- CsRbI₂ in R3̄m, #166, neutral vacant rubidium site (Va_{Rb}), 28-atom cell: PBEsol0 calculated largest gap near EF 4.595 eV, calculated energy gap between occupied and unoccupied states 0.871 eV, largest atomic spin magnetic moment 0.085 μ_B